formula & symmetry & system & theory & remark & result \\
\hline
AuSbO4 & C2/c & - & r2SCAN & doubtful & harmonic mean of the directional hole effective masses 4.080 mₑ \\
tetragonal Al2InN4Y & I-4 & biaxially strained by +1.5% in the (001) plane & r2SCAN & - & frequency of the lowest Γ-point optical mode (negative values denote imaginary frequencies) 174.8 cm⁻¹ \\